DFT results

We ran r²SCAN+rVV10 on the reaction Si-O + NH3 → Si-NH2 + H-O of one molecule with one Si-O bond in porous low-k organosilicate glass (SiCOH) with two methyl groups per three Si atoms (simulated as Si₂₇C₁₈O₄₅H₅₄) (at one 1.62 Å bond picked as typical, with the attacked Si bonded to 3 O and 1 C, and the leaving O to 2 Si at an angle of 152° to the bond, before the molecule comes) (remark: the glass is a bond-switching model) and found that its Bader charge of the attacked Si is 3.16 e and its Bader charge of the leaving O is -1.65 e.
We ran r²SCAN+rVV10 on the reaction Si-CH3 + NH3 → Si-NH2 + CH4 of one molecule with one Si-CH3 bond in a-SiCN:H with 39 at.% H (modeled as Si₃₆N₂₂C₂₈H₅₄) (at one 1.87 Å bond picked as typical, with the attacked Si bonded to 1 N and 3 C, and the leaving C to 3 H and 1 Si at angles of 105°, 113° and 116° to the bond, before the molecule comes) (remark: the glass is a bond-switching model) and found that its Bader charge of the attacked Si is 2.89 e and its Bader charge of the leaving C is -0.76 e.